Simulation summary

Task: estimate the r2SCAN result for ScMg2Ni (space group I4/mmm).
Answer: interband ε2 (3 eV) 12 and interband ε2 (5 eV) 5.4

Task: estimate the r2SCAN result for TaWMn4 (space group F-43m).
Answer: interband ε2 (3 eV) 22 and interband ε2 (5 eV) 13